Simulation summary

- amorphous In-Zn-O with In:Zn = 2:1, In atom (bonded to 5 O; to 6 O without the defect; 2.83 Å from the defect) at an O vacancy (charge 0; the missing O was bonded to 4 In; nearest metals In at 1.4 Å, In at 2.0 Å, In at 2.4 Å, In at 2.8 Å and Zn at 3.7 Å): LAK on r2SCAN geometries (remark: such values missed their lab check, which had only other elements; a learned potential made the glass) quadrupole coupling C_Q of ¹¹⁵In -79 MHz
- amorphous In-Ga-O with In:Ga = 2:1, In atom (bonded to 5 O; to 6 O without the defect; 2.60 Å from the defect) at an O vacancy holding one H (charge -1; as H on metal; the missing O was bonded to 2 In and 1 Ga; nearest metals Ga at 1.5 Å, In at 2.0 Å, In at 2.6 Å, In at 3.2 Å and Ga at 3.2 Å): LAK on r2SCAN geometries (remark: such values missed their lab check, which had only other elements; a learned potential made the glass; it may ionize in a larger cell; metals trap two of the electrons, and in HSE06 such forms are almost never as stable as charge +1; the sign means little, as η is near 1) quadrupole coupling C_Q of ¹¹⁵In -174 MHz
- In-Ga-Zn oxide (amorphous, 4:1:1 metal atomic ratio), In atom (bonded to 6 O; 3.80 Å from the defect) at an O vacancy (charge 0; the missing O was bonded to 4 In; nearest metals In at 1.8 Å, In at 2.0 Å, In at 2.4 Å, In at 2.7 Å and In at 3.6 Å): r²SCAN (remark: such values missed their lab check, which had only other elements; a learned potential made the glass; it may ionize in a larger cell) quadrupole coupling C_Q of ¹¹⁵In 113 MHz, field-gradient asymmetry η 0.85
- In-Ga-Zn oxide (amorphous, 3:2:1 metal atomic ratio), In atom (bonded to 6 O at 2.07 to 2.43 Å), defect-free, melt-quenched sample 8: HSE06 on r2SCAN geometries (remark: such values missed their lab check, which had only other elements; a learned potential made the glass) quadrupole coupling C_Q of ¹¹⁵In 199 MHz
- In-Ga-Zn oxide (amorphous, 3:1:1 metal atomic ratio), In atom (bonded to 6 O; 3.65 Å from the defect) at an O vacancy holding one H (charge -1; as H on metal; the missing O was bonded to 2 In and 2 Zn; nearest metals Zn at 1.7 Å, Zn at 1.9 Å, In at 2.4 Å, Zn at 2.5 Å and Ga at 3.2 Å): HSE06 on r2SCAN geometries (remark: such values missed their lab check, which had only other elements; a learned potential made the glass; it may ionize in a larger cell; metals trap two of the electrons, and in HSE06 such forms are almost never as stable as charge +1; includes a lasting rearrangement of the glass) quadrupole coupling C_Q of ¹¹⁵In -177 MHz
- amorphous In-Zn-O with In:Zn = 1:1, In atom (bonded to 6 O; 3.67 Å from the defect) at an O vacancy holding two H (charge 0; as two H on metals; the missing O was bonded to 3 In and 1 Zn; nearest metals Zn at 1.9 Å, In at 2.1 Å, In at 2.2 Å, In at 2.8 Å and In at 3.0 Å): LAK on r2SCAN geometries (remark: such values missed their lab check, which had only other elements; a learned potential made the glass) quadrupole coupling C_Q of ¹¹⁵In -138 MHz
- In-Ga-Zn oxide (amorphous, 2:1:2 metal atomic ratio), In atom (bonded to 5 O and 1 H; to 5 O without the defect; 1.78 Å from the defect) at an O vacancy holding one H (charge +1; as H on metal; the missing O was bonded to 3 In and 1 Zn; nearest metals In at 1.8 Å, Zn at 2.0 Å, In at 2.2 Å, Ga at 3.5 Å and Zn at 3.7 Å): r²SCAN (remark: such values missed their lab check, which had only other elements; a learned potential made the glass; includes a lasting rearrangement of the glass) quadrupole coupling C_Q of ¹¹⁵In -170 MHz, field-gradient asymmetry η 0.84
- amorphous In-Zn-O with In:Zn = 5:1, In atom (bonded to 6 O and 1 H; to 6 O without the defect; 2.06 Å from the defect) at an O vacancy holding one H (charge +1; as H on metal; the missing O was bonded to 3 In and 1 Zn; nearest metals In at 1.8 Å, In at 2.0 Å, Zn at 2.2 Å, In at 2.4 Å and In at 3.4 Å): HSE06 on r2SCAN geometries (remark: such values missed their lab check, which had only other elements; a learned potential made the glass; includes a lasting rearrangement of the glass; the sign means little, as η is near 1) quadrupole coupling C_Q of ¹¹⁵In -237 MHz
- In-Ga-Zn oxide (amorphous, 10:1:1 metal atomic ratio), In atom (bonded to 6 O at 2.10 to 2.41 Å), defect-free, melt-quenched sample 5: r²SCAN (remark: such values missed their lab check, which had only other elements; a learned potential made the glass) quadrupole coupling C_Q of ¹¹⁵In 228 MHz, field-gradient asymmetry η 0.31
- amorphous In-Ga oxide (In:Ga = 3:1), In atom (bonded to 6 O; 3.76 Å from the defect) at an O vacancy holding two H (charge +2; as one H on metal and a hydroxyl; the missing O was bonded to 4 In; nearest metals In at 2.2 Å, In at 2.2 Å, In at 2.2 Å, In at 2.7 Å and In at 3.8 Å): HSE06 on r2SCAN geometries (remark: such values missed their lab check, which had only other elements; a learned potential made the glass) quadrupole coupling C_Q of ¹¹⁵In -383 MHz
- low-density a-InGaZnO₄ model with ρ = 5.24 g·cm⁻³, In atom (bonded to 4 O and 1 H; to 5 O without the defect; 1.90 Å from the defect) at an O vacancy with one H 2.3 Å away (charge +1; as H on metal; the missing O was bonded to 1 In, 1 Ga and 1 Zn; the metals nearest to the vacant site are In at 2.1 Å, Zn at 2.4 Å, Ga at 3.3 Å, In at 3.5 Å and Zn at 3.7 Å): LAK on r2SCAN geometries (remark: such values missed their lab check, which had only other elements; a learned potential made the glass; includes a lasting rearrangement of the glass; the sign means little, as η is near 1) quadrupole coupling C_Q of ¹¹⁵In -200 MHz
- In-Ga-Zn oxide (amorphous, 5:1:6 metal atomic ratio), In atom (bonded to 6 O at 2.14 to 2.35 Å), defect-free, melt-quenched sample 6: r²SCAN (remark: such values missed their lab check, which had only other elements; a learned potential made the glass) quadrupole coupling C_Q of ¹¹⁵In 81 MHz, field-gradient asymmetry η 0.89
- amorphous In2O3, In atom (bonded to 6 O; 2.90 Å from the defect) at two interstitial H from a split H2 (charge 0; as one H on metal and a hydroxyl; the metals nearest to either H are In at 1.7 Å, In at 2.7 Å, In at 2.8 Å, In at 2.9 Å and In at 3.2 Å): HSE06 on r2SCAN geometries (remark: such values missed their lab check, which had only other elements; a learned potential made the glass; includes a lasting rearrangement of the glass) quadrupole coupling C_Q of ¹¹⁵In 166 MHz